Calculated properties

When a hafnium dopant on an aluminum site adjacent to an oxygen dopant on a nitrogen site (Hf_Al–O_N) in wurtzite AlN (charge -1, spin 1/2, about Cs symmetry, nucleus: N with 4 Al at 1.87 to 1.94 Å, 4.12 Å from the atom with the most spin, mean of 2 alike) is calculated with r2SCAN on HSE06 geometries (remark: in a test radical the isotropic part was over 25% off the all-electron value), the a_iso(¹⁴N) is 6.82 MHz and the dipolar hyperfine coupling T of ¹⁴N (A∥ = A_iso + 2T) is 0.90 MHz.